Relaxed structures from a DFT study of Ag at the Σ13 (31-40)[0001] symmetric tilt grain boundary in hcp Ru

They can include metastable forms and reference structures, such as a clean host or a free molecule. Learned potentials proposed many of the starting structures, and made any amorphous part.

A periodic cell (1 Ag and 143 Ru atoms), relaxed in r2SCAN with the first 24 atoms held:
144
Lattice="8.5247 0 0 4.2623 9.7498 0 0 0 23.9904" pbc="T T T"
Ru 3.197 2.252 0.565
Ru 7.459 2.252 0.565
Ru 5.328 8.077 0.669
Ru 9.591 8.077 0.669
Ru 7.459 9.561 0.87
Ru 11.722 9.561 0.87
Ru 5.328 5.434 0.982
Ru 9.591 5.434 0.982
Ru 3.197 6.902 1.822
Ru 7.459 6.902 1.822
Ru 5.328 2.799 1.96
Ru 9.591 2.799 1.96
Ru 5.328 7.674 22.031
Ru 9.591 7.674 22.031
Ru 3.197 2.027 22.169
Ru 7.459 2.027 22.169
Ru 1.066 0.559 23.008
Ru 5.328 0.559 23.008
Ru 3.197 4.686 23.12
Ru 7.459 4.686 23.12
Ru 5.328 3.202 23.321
Ru 9.591 3.202 23.321
Ru 3.197 7.127 23.426
Ru 7.459 7.127 23.426
Ru 3.198 4.313 2.215
Ru 7.458 4.313 2.215
Ru 1.066 0.192 2.481
Ru 5.328 0.195 2.475
Ru 3.199 1.636 3.041
Ru 7.458 1.636 3.042
Ru 5.328 7.286 3.233
Ru 9.591 7.286 3.228
Ru 7.461 8.794 3.574
Ru 11.721 8.794 3.573
Ru 5.329 4.68 3.743
Ru 9.591 4.681 3.737
Ru 3.197 6.149 4.315
Ru 7.46 6.149 4.315
Ru 1.066 2.048 4.529
Ru 5.329 2.048 4.528
Ru 3.195 3.551 4.862
Ru 7.463 3.551 4.861
Ru 5.329 9.194 5.072
Ru 9.592 9.183 5.078
Ru 3.197 0.921 5.624
Ru 7.46 0.921 5.624
Ru 5.329 6.555 5.813
Ru 9.591 6.561 5.816
Ru 7.455 8.064 6.168
Ru 11.729 8.065 6.168
Ru 5.329 3.946 6.377
Ru 9.592 3.967 6.387
Ru 3.205 5.427 6.906
Ru 7.452 5.428 6.906
Ru 1.067 1.302 7.138
Ru 5.329 1.308 7.139
Ru 3.198 2.81 7.464
Ru 7.46 2.811 7.464
Ru 9.592 8.466 7.621
Ru 5.329 8.473 7.673
Ru 3.205 0.18 8.273
Ru 7.454 0.18 8.274
Ru 5.329 5.808 8.393
Ru 9.593 5.773 8.363
Ru 3.244 7.303 8.741
Ru 7.415 7.303 8.741
Ru 5.329 3.211 8.96
Ru 9.591 3.218 8.95
Ru 3.205 4.685 9.497
Ru 7.454 4.686 9.497
Ru 1.068 0.595 9.793
Ru 5.33 0.652 9.802
Ru 3.187 2.087 10.047
Ru 7.473 2.088 10.047
Ru 5.329 7.712 10.172
Ag 9.592 7.817 10.151
Ru 9.592 5.115 11.089
Ru 7.348 9.243 11.109
Ru 11.833 9.245 11.103
Ru 5.33 5.094 11.158
Ru 3.241 6.539 11.321
Ru 7.417 6.539 11.321
Ru 5.33 2.65 11.449
Ru 9.593 2.679 11.443
Ru 5.33 7.528 12.563
Ru 9.592 7.466 12.602
Ru 3.198 1.705 12.677
Ru 7.461 1.705 12.677
Ru 5.331 0.177 12.859
Ru 1.066 0.26 12.866
Ru 3.205 4.326 12.985
Ru 7.452 4.326 12.986
Ru 5.329 2.854 13.832
Ru 9.592 2.866 13.836
Ru 3.209 6.952 13.957
Ru 7.45 6.952 13.957
Ru 5.329 5.45 14.215
Ru 9.591 5.448 14.228
Ru 7.455 9.56 14.459
Ru 11.728 9.56 14.461
Ru 5.329 8.113 15.041
Ru 9.591 8.102 15.029
Ru 3.2 2.462 15.244
Ru 7.458 2.462 15.244
Ru 5.329 0.949 15.572
Ru 1.067 0.958 15.574
Ru 3.199 5.067 15.745
Ru 7.459 5.067 15.745
Ru 5.329 3.598 16.323
Ru 9.591 3.597 16.329
Ru 7.461 7.702 16.528
Ru 11.722 7.702 16.528
Ru 5.329 6.2 16.859
Ru 9.591 6.199 16.862
Ru 3.198 0.559 17.073
Ru 7.458 0.559 17.074
Ru 5.329 8.829 17.62
Ru 9.591 8.829 17.623
Ru 3.198 3.193 17.821
Ru 7.46 3.192 17.821
Ru 1.066 1.686 18.177
Ru 5.329 1.685 18.174
Ru 3.198 5.804 18.37
Ru 7.46 5.804 18.37
Ru 5.329 4.319 18.919
Ru 9.592 4.32 18.918
Ru 7.46 8.431 19.131
Ru 11.723 8.431 19.131
Ru 5.328 6.931 19.461
Ru 9.591 6.93 19.462
Ru 3.197 1.28 19.67
Ru 7.46 1.28 19.67
Ru 5.329 9.56 20.249
Ru 9.591 9.561 20.25
Ru 3.197 3.922 20.417
Ru 7.461 3.922 20.417
Ru 1.066 2.414 20.756
Ru 5.329 2.415 20.756
Ru 3.197 6.515 20.951
Ru 7.46 6.515 20.951
Ru 5.329 5.069 21.512
Ru 9.591 5.07 21.513
Ru 7.46 9.189 21.778
Ru 11.722 9.189 21.778

A slab (1 Ag and 143 Ru atoms, net moment 3.8 μB), relaxed in r2SCAN with the first 24 atoms held:
144
Lattice="8.5247 0 0 4.2623 9.7498 0 0 0 35.93" pbc="T T F"
Ru 5.33 7.684 16.009
Ru 9.592 7.684 16.009
Ru 3.198 2.045 16.14
Ru 7.461 2.045 16.14
Ru 1.067 0.569 16.972
Ru 5.33 0.569 16.972
Ru 3.198 4.705 17.089
Ru 7.461 4.705 17.089
Ru 5.33 3.214 17.297
Ru 9.592 3.214 17.297
Ru 3.198 7.139 17.406
Ru 7.461 7.139 17.406
Ru 3.198 2.265 18.526
Ru 7.461 2.265 18.526
Ru 5.33 8.091 18.634
Ru 9.592 8.091 18.634
Ru 7.461 9.581 18.842
Ru 11.723 9.581 18.842
Ru 5.33 5.447 18.957
Ru 9.592 5.447 18.957
Ru 3.198 6.922 19.791
Ru 7.461 6.922 19.791
Ru 5.33 2.812 19.922
Ru 9.592 2.812 19.922
Ru 5.329 7.522 6.499
Ru 9.589 7.522 6.5
Ru 3.197 1.688 6.7
Ru 7.46 1.688 6.7
Ru 1.067 0.05 7.06
Ru 5.328 0.05 7.06
Ru 3.198 4.258 7.247
Ru 7.46 4.258 7.247
Ru 5.329 2.834 7.649
Ru 9.591 2.834 7.649
Ru 3.197 6.953 7.861
Ru 7.459 6.952 7.863
Ru 5.329 5.445 8.273
Ru 9.592 5.445 8.272
Ru 7.46 9.542 8.494
Ru 11.722 9.542 8.494
Ru 5.328 8.072 8.981
Ru 9.591 8.072 8.981
Ru 3.198 2.462 9.142
Ru 7.46 2.462 9.142
Ru 1.067 0.969 9.569
Ru 5.329 0.969 9.569
Ru 3.198 5.079 9.764
Ru 7.461 5.078 9.764
Ru 5.329 3.585 10.224
Ru 9.591 3.585 10.224
Ru 7.46 7.689 10.482
Ru 11.723 7.688 10.482
Ru 5.33 6.185 10.864
Ru 9.591 6.186 10.864
Ru 3.198 0.563 11.078
Ru 7.46 0.563 11.078
Ru 5.328 8.827 11.578
Ru 9.591 8.827 11.578
Ru 3.198 3.193 11.772
Ru 7.46 3.193 11.772
Ru 1.067 1.683 12.152
Ru 5.329 1.683 12.152
Ru 3.198 5.81 12.366
Ru 7.46 5.81 12.367
Ru 5.329 4.322 12.872
Ru 9.591 4.322 12.872
Ru 7.46 8.441 13.09
Ru 11.722 8.441 13.091
Ru 5.329 6.936 13.441
Ru 9.592 6.936 13.441
Ru 3.198 1.294 13.648
Ru 7.46 1.294 13.648
Ru 5.329 9.572 14.221
Ru 9.591 9.572 14.221
Ru 3.198 3.932 14.377
Ru 7.46 3.932 14.377
Ru 1.067 2.425 14.729
Ru 5.33 2.425 14.73
Ru 3.198 6.528 14.931
Ru 7.46 6.528 14.93
Ru 5.329 5.077 15.479
Ru 9.592 5.077 15.479
Ru 7.461 9.199 15.752
Ru 11.723 9.199 15.752
Ru 3.197 4.326 20.181
Ru 7.461 4.327 20.181
Ru 1.067 0.205 20.452
Ru 5.329 0.206 20.453
Ru 3.198 1.656 21
Ru 7.46 1.656 21
Ru 5.33 7.303 21.202
Ru 9.592 7.3 21.202
Ru 7.461 8.81 21.553
Ru 11.721 8.81 21.553
Ru 5.329 4.699 21.707
Ru 9.592 4.699 21.713
Ru 3.197 6.169 22.282
Ru 7.462 6.169 22.282
Ru 1.067 2.065 22.489
Ru 5.329 2.064 22.489
Ru 3.194 3.57 22.843
Ru 7.464 3.57 22.843
Ru 5.329 9.2 23.054
Ru 9.591 9.196 23.061
Ru 3.196 0.938 23.559
Ru 7.462 0.938 23.559
Ru 5.329 6.561 23.775
Ru 9.592 6.558 23.773
Ru 7.457 8.068 24.156
Ru 11.726 8.068 24.156
Ru 9.591 3.938 24.391
Ru 5.329 3.955 24.358
Ru 3.199 5.438 24.852
Ru 7.459 5.438 24.852
Ru 1.067 1.317 25.076
Ru 5.329 1.315 25.058
Ru 3.198 2.818 25.462
Ru 7.46 2.818 25.461
Ru 5.329 8.474 25.709
Ru 9.591 8.457 25.697
Ru 3.206 0.206 26.153
Ru 7.452 0.207 26.153
Ru 5.329 5.841 26.359
Ru 9.591 5.837 26.379
Ru 7.458 7.331 26.788
Ru 11.724 7.33 26.787
Ru 5.329 3.213 26.948
Ru 9.59 3.218 26.969
Ru 3.201 4.676 27.425
Ru 7.456 4.676 27.426
Ru 1.066 0.562 27.642
Ru 5.329 0.553 27.649
Ru 3.253 2.061 28.041
Ru 7.402 2.061 28.042
Ru 5.329 7.723 28.27
Ru 9.591 7.682 28.286
Ru 7.467 9.155 28.66
Ru 11.716 9.155 28.661
Ru 5.329 4.938 28.89
Ru 9.591 5.068 28.878
Ru 3.24 6.586 29.243
Ru 7.417 6.586 29.242
Ru 5.328 2.629 29.434
Ag 1.064 2.426 29.728

A slab (1 Ag and 144 Ru atoms, net moment 2.6 μB), relaxed in r2SCAN with the first 24 atoms held:
145
Lattice="8.5247 0 0 4.2623 9.7498 0 0 0 35.93" pbc="T T F"
Ru 5.33 7.684 16.009
Ru 9.592 7.684 16.009
Ru 3.198 2.045 16.14
Ru 7.461 2.045 16.14
Ru 1.067 0.569 16.972
Ru 5.33 0.569 16.972
Ru 3.198 4.705 17.089
Ru 7.461 4.705 17.089
Ru 5.33 3.214 17.297
Ru 9.592 3.214 17.297
Ru 3.198 7.139 17.406
Ru 7.461 7.139 17.406
Ru 3.198 2.265 18.526
Ru 7.461 2.265 18.526
Ru 5.33 8.091 18.634
Ru 9.592 8.091 18.634
Ru 7.461 9.581 18.842
Ru 11.723 9.581 18.842
Ru 5.33 5.447 18.957
Ru 9.592 5.447 18.957
Ru 3.198 6.922 19.791
Ru 7.461 6.922 19.791
Ru 5.33 2.812 19.922
Ru 9.592 2.812 19.922
Ru 5.329 7.522 6.499
Ru 9.589 7.522 6.499
Ru 3.197 1.688 6.7
Ru 7.46 1.688 6.7
Ru 1.067 0.05 7.06
Ru 5.329 0.05 7.06
Ru 3.198 4.258 7.247
Ru 7.46 4.258 7.247
Ru 5.329 2.834 7.649
Ru 9.591 2.834 7.649
Ru 3.197 6.953 7.862
Ru 7.459 6.952 7.862
Ru 5.329 5.445 8.273
Ru 9.592 5.445 8.273
Ru 7.46 9.542 8.494
Ru 11.722 9.542 8.494
Ru 5.329 8.072 8.981
Ru 9.591 8.072 8.981
Ru 3.198 2.462 9.141
Ru 7.46 2.462 9.141
Ru 1.067 0.969 9.569
Ru 5.329 0.969 9.569
Ru 3.198 5.079 9.764
Ru 7.461 5.078 9.763
Ru 5.329 3.585 10.224
Ru 9.591 3.585 10.224
Ru 7.46 7.688 10.482
Ru 11.723 7.688 10.482
Ru 5.33 6.185 10.864
Ru 9.592 6.185 10.864
Ru 3.198 0.563 11.078
Ru 7.46 0.563 11.078
Ru 5.329 8.827 11.578
Ru 9.591 8.827 11.578
Ru 3.198 3.193 11.772
Ru 7.46 3.193 11.772
Ru 1.067 1.683 12.152
Ru 5.329 1.683 12.152
Ru 3.198 5.81 12.367
Ru 7.46 5.81 12.367
Ru 5.329 4.322 12.872
Ru 9.591 4.322 12.872
Ru 7.46 8.441 13.09
Ru 11.722 8.441 13.09
Ru 5.329 6.936 13.441
Ru 9.592 6.936 13.441
Ru 3.198 1.294 13.648
Ru 7.46 1.294 13.648
Ru 5.329 9.572 14.221
Ru 9.592 9.572 14.221
Ru 3.198 3.932 14.377
Ru 7.46 3.932 14.377
Ru 1.067 2.425 14.729
Ru 5.33 2.425 14.73
Ru 3.198 6.527 14.93
Ru 7.46 6.527 14.93
Ru 5.329 5.077 15.479
Ru 9.592 5.077 15.479
Ru 7.46 9.199 15.752
Ru 11.723 9.199 15.752
Ru 3.198 4.327 20.179
Ru 7.46 4.327 20.178
Ru 1.067 0.205 20.452
Ru 5.329 0.205 20.452
Ru 3.198 1.657 21.003
Ru 7.46 1.656 21.001
Ru 5.329 7.302 21.203
Ru 9.593 7.302 21.203
Ru 7.46 8.809 21.555
Ru 11.722 8.81 21.555
Ru 5.329 4.699 21.709
Ru 9.592 4.699 21.709
Ru 3.198 6.169 22.281
Ru 7.46 6.171 22.282
Ru 1.067 2.065 22.491
Ru 5.33 2.065 22.491
Ru 3.198 3.569 22.843
Ru 7.46 3.569 22.84
Ru 5.329 9.201 23.058
Ru 9.59 9.201 23.058
Ru 3.198 0.939 23.566
Ru 7.46 0.938 23.564
Ru 5.328 6.561 23.778
Ru 9.593 6.561 23.778
Ru 7.46 8.07 24.155
Ru 11.723 8.07 24.156
Ru 5.329 3.954 24.358
Ru 9.59 3.954 24.358
Ru 3.198 5.441 24.868
Ru 7.46 5.44 24.852
Ru 1.069 1.316 25.068
Ru 5.327 1.316 25.068
Ru 3.198 2.817 25.457
Ru 7.46 2.816 25.45
Ru 5.332 8.458 25.7
Ru 9.588 8.458 25.7
Ru 3.198 0.206 26.171
Ru 7.46 0.203 26.156
Ru 5.331 5.845 26.366
Ru 9.589 5.845 26.366
Ru 7.46 7.335 26.789
Ru 11.722 7.345 26.781
Ru 5.317 3.202 26.959
Ru 9.602 3.203 26.959
Ru 3.197 4.69 27.438
Ru 7.46 4.67 27.418
Ru 1.069 0.578 27.657
Ru 5.327 0.578 27.657
Ru 7.458 2.069 28.047
Ru 3.196 2.071 28.086
Ru 5.325 7.718 28.28
Ru 9.594 7.717 28.28
Ru 7.46 9.133 28.684
Ru 11.722 9.137 28.678
Ru 5.355 4.937 28.884
Ru 9.565 4.937 28.884
Ru 3.198 6.608 29.248
Ru 7.459 6.564 29.23
Ru 5.378 2.601 29.431
Ru 9.541 2.602 29.431
Ag 3.198 4.05 30.412

A slab (1 Ag and 143 Ru atoms, net moment 0.5 μB), relaxed in r2SCAN with the first 24 atoms held:
144
Lattice="8.5247 0 0 4.2623 9.7498 0 0 0 35.93" pbc="T T F"
Ru 5.33 7.684 16.009
Ru 9.592 7.684 16.009
Ru 3.198 2.045 16.14
Ru 7.461 2.045 16.14
Ru 1.067 0.569 16.972
Ru 5.33 0.569 16.972
Ru 3.198 4.705 17.089
Ru 7.461 4.705 17.089
Ru 5.33 3.214 17.297
Ru 9.592 3.214 17.297
Ru 3.198 7.139 17.406
Ru 7.461 7.139 17.406
Ru 3.198 2.265 18.526
Ru 7.461 2.265 18.526
Ru 5.33 8.091 18.634
Ru 9.592 8.091 18.634
Ru 7.461 9.581 18.842
Ru 11.723 9.581 18.842
Ru 5.33 5.447 18.957
Ru 9.592 5.447 18.957
Ru 3.198 6.922 19.791
Ru 7.461 6.922 19.791
Ru 5.33 2.812 19.922
Ru 9.592 2.812 19.922
Ru 5.329 7.523 6.499
Ru 9.591 7.523 6.5
Ru 3.197 1.689 6.7
Ru 7.46 1.689 6.7
Ru 1.066 0.051 7.06
Ru 5.329 0.051 7.06
Ru 3.198 4.259 7.247
Ru 7.46 4.259 7.247
Ru 5.329 2.835 7.649
Ru 9.591 2.835 7.649
Ru 3.196 6.953 7.862
Ru 7.459 6.953 7.862
Ru 5.33 5.445 8.273
Ru 9.592 5.445 8.273
Ru 7.46 9.543 8.494
Ru 11.722 9.543 8.494
Ru 5.329 8.073 8.981
Ru 9.591 8.073 8.981
Ru 3.198 2.462 9.142
Ru 7.46 2.462 9.142
Ru 1.067 0.969 9.569
Ru 5.329 0.969 9.569
Ru 3.198 5.079 9.763
Ru 7.461 5.079 9.764
Ru 5.329 3.586 10.224
Ru 9.591 3.586 10.224
Ru 7.46 7.689 10.482
Ru 11.723 7.689 10.482
Ru 5.329 6.186 10.864
Ru 9.592 6.186 10.864
Ru 3.198 0.563 11.078
Ru 7.46 0.563 11.078
Ru 5.329 8.827 11.578
Ru 9.591 8.827 11.578
Ru 3.198 3.193 11.772
Ru 7.46 3.193 11.772
Ru 1.067 1.683 12.152
Ru 5.329 1.683 12.152
Ru 3.198 5.81 12.367
Ru 7.46 5.81 12.367
Ru 5.329 4.323 12.873
Ru 9.591 4.323 12.872
Ru 7.46 8.441 13.09
Ru 11.722 8.441 13.09
Ru 5.329 6.936 13.441
Ru 9.592 6.936 13.441
Ru 3.198 1.294 13.648
Ru 7.46 1.294 13.648
Ru 5.329 9.572 14.222
Ru 9.592 9.572 14.222
Ru 3.198 3.932 14.377
Ru 7.46 3.932 14.377
Ru 1.067 2.425 14.729
Ru 5.33 2.425 14.73
Ru 3.198 6.528 14.93
Ru 7.46 6.528 14.93
Ru 5.329 5.077 15.479
Ru 9.592 5.077 15.479
Ru 7.46 9.199 15.752
Ru 11.723 9.199 15.753
Ru 3.198 4.327 20.181
Ru 7.46 4.327 20.177
Ru 1.067 0.204 20.454
Ru 5.33 0.204 20.454
Ru 3.198 1.657 21.001
Ru 7.461 1.655 21.002
Ru 5.329 7.302 21.202
Ru 9.593 7.302 21.202
Ru 7.46 8.81 21.554
Ru 11.723 8.808 21.553
Ru 5.329 4.699 21.71
Ru 9.592 4.699 21.71
Ru 3.198 6.173 22.283
Ru 7.461 6.17 22.28
Ru 1.068 2.064 22.489
Ru 5.329 2.064 22.489
Ru 3.198 3.566 22.84
Ru 7.46 3.568 22.839
Ru 5.325 9.197 23.058
Ru 9.595 9.197 23.059
Ru 3.198 0.937 23.559
Ru 7.46 0.935 23.557
Ru 5.333 6.558 23.778
Ru 9.589 6.558 23.779
Ru 7.461 8.071 24.16
Ru 11.723 8.067 24.192
Ru 5.33 3.954 24.354
Ru 9.59 3.954 24.354
Ru 3.198 5.44 24.862
Ru 7.461 5.44 24.852
Ru 1.069 1.312 25.059
Ru 5.328 1.312 25.059
Ru 7.46 2.813 25.441
Ru 3.198 2.826 25.467
Ru 5.332 8.459 25.715
Ru 9.589 8.459 25.714
Ru 3.199 0.202 26.162
Ru 7.461 0.209 26.168
Ru 5.324 5.852 26.364
Ru 9.596 5.852 26.364
Ru 7.461 7.343 26.791
Ru 11.723 7.332 26.761
Ru 5.328 3.188 26.95
Ru 9.593 3.188 26.95
Ru 3.198 4.662 27.417
Ru 7.46 4.662 27.41
Ru 1.078 0.577 27.648
Ru 5.319 0.577 27.648
Ru 3.197 2.075 28.076
Ru 7.46 2.062 28.063
Ru 5.338 7.703 28.277
Ru 9.583 7.701 28.277
Ru 7.462 9.147 28.681
Ru 11.723 9.166 28.667
Ru 5.418 4.916 28.856
Ru 9.503 4.917 28.855
Ru 7.46 6.572 29.235
Ru 5.335 2.64 29.429
Ru 9.586 2.64 29.429
Ag 3.199 6.497 29.558

A slab (1 Ag and 143 Ru atoms, net moment 3.6 μB), relaxed in r2SCAN with the first 24 atoms held:
144
Lattice="8.5247 0 0 4.2623 9.7498 0 0 0 35.93" pbc="T T F"
Ru 5.33 7.684 16.009
Ru 9.592 7.684 16.009
Ru 3.198 2.045 16.14
Ru 7.461 2.045 16.14
Ru 1.067 0.569 16.972
Ru 5.33 0.569 16.972
Ru 3.198 4.705 17.089
Ru 7.461 4.705 17.089
Ru 5.33 3.214 17.297
Ru 9.592 3.214 17.297
Ru 3.198 7.139 17.406
Ru 7.461 7.139 17.406
Ru 3.198 2.265 18.526
Ru 7.461 2.265 18.526
Ru 5.33 8.091 18.634
Ru 9.592 8.091 18.634
Ru 7.461 9.581 18.842
Ru 11.723 9.581 18.842
Ru 5.33 5.447 18.957
Ru 9.592 5.447 18.957
Ru 3.198 6.922 19.791
Ru 7.461 6.922 19.791
Ru 5.33 2.812 19.922
Ru 9.592 2.812 19.922
Ru 5.328 7.523 6.499
Ru 9.591 7.523 6.499
Ru 3.197 1.689 6.7
Ru 7.46 1.689 6.7
Ru 1.067 0.051 7.06
Ru 5.329 0.051 7.06
Ru 3.198 4.259 7.247
Ru 7.46 4.259 7.247
Ru 5.329 2.835 7.649
Ru 9.591 2.835 7.649
Ru 3.196 6.953 7.862
Ru 7.459 6.953 7.862
Ru 5.329 5.445 8.272
Ru 9.592 5.445 8.272
Ru 7.46 9.543 8.494
Ru 11.722 9.543 8.494
Ru 5.329 8.073 8.981
Ru 9.591 8.073 8.981
Ru 3.198 2.462 9.141
Ru 7.46 2.462 9.141
Ru 1.067 0.969 9.569
Ru 5.329 0.969 9.569
Ru 3.198 5.079 9.764
Ru 7.461 5.079 9.764
Ru 5.329 3.585 10.224
Ru 9.591 3.585 10.224
Ru 7.46 7.689 10.482
Ru 11.723 7.689 10.482
Ru 5.33 6.186 10.864
Ru 9.592 6.186 10.864
Ru 3.198 0.563 11.078
Ru 7.46 0.563 11.078
Ru 5.329 8.827 11.577
Ru 9.591 8.827 11.577
Ru 3.198 3.193 11.772
Ru 7.46 3.193 11.772
Ru 1.067 1.683 12.151
Ru 5.329 1.683 12.152
Ru 3.198 5.81 12.367
Ru 7.46 5.81 12.367
Ru 5.329 4.323 12.872
Ru 9.591 4.323 12.872
Ru 7.46 8.441 13.09
Ru 11.722 8.441 13.09
Ru 5.329 6.937 13.441
Ru 9.592 6.937 13.441
Ru 3.198 1.294 13.648
Ru 7.46 1.294 13.647
Ru 5.329 9.572 14.221
Ru 9.592 9.572 14.221
Ru 3.198 3.932 14.377
Ru 7.46 3.932 14.376
Ru 1.067 2.425 14.729
Ru 5.33 2.425 14.73
Ru 3.198 6.528 14.931
Ru 7.46 6.528 14.93
Ru 5.33 5.077 15.479
Ru 9.591 5.077 15.479
Ru 7.46 9.199 15.752
Ru 11.723 9.199 15.752
Ru 3.198 4.327 20.179
Ru 7.46 4.327 20.18
Ru 1.067 0.205 20.453
Ru 5.329 0.205 20.453
Ru 3.198 1.654 21
Ru 7.46 1.653 21.003
Ru 5.328 7.301 21.202
Ru 9.593 7.301 21.202
Ru 11.722 8.811 21.549
Ru 7.46 8.808 21.552
Ru 5.328 4.699 21.709
Ru 9.592 4.699 21.709
Ru 3.198 6.166 22.284
Ru 7.46 6.171 22.282
Ru 1.065 2.061 22.49
Ru 5.33 2.061 22.49
Ru 3.198 3.566 22.836
Ru 7.46 3.568 22.837
Ru 5.331 9.197 23.059
Ru 9.588 9.197 23.059
Ru 3.198 0.938 23.564
Ru 7.46 0.933 23.586
Ru 5.333 6.562 23.779
Ru 9.588 6.562 23.779
Ru 7.46 8.068 24.163
Ru 11.723 8.069 24.158
Ru 5.325 3.958 24.347
Ru 9.594 3.958 24.347
Ru 7.46 5.44 24.852
Ru 3.197 5.457 24.874
Ru 1.071 1.312 25.068
Ru 5.325 1.312 25.067
Ru 3.197 2.818 25.44
Ru 7.46 2.82 25.439
Ru 5.324 8.461 25.704
Ru 9.595 8.461 25.704
Ru 7.46 0.201 26.142
Ru 3.198 0.201 26.171
Ru 5.331 5.846 26.365
Ru 9.589 5.846 26.365
Ru 7.46 7.343 26.798
Ru 11.722 7.347 26.761
Ru 5.321 3.2 26.935
Ru 9.598 3.2 26.935
Ru 3.197 4.658 27.448
Ru 7.459 4.654 27.436
Ru 1.093 0.553 27.656
Ru 5.302 0.554 27.657
Ru 7.459 2.111 28.041
Ru 3.197 2.071 28.066
Ru 5.325 7.703 28.275
Ru 9.594 7.704 28.275
Ru 7.46 9.119 28.692
Ru 5.343 4.906 28.87
Ru 9.576 4.906 28.87
Ag 11.722 9.32 29.133
Ru 3.197 6.534 29.206
Ru 7.459 6.545 29.234
Ru 5.342 2.624 29.413
Ru 9.577 2.623 29.413
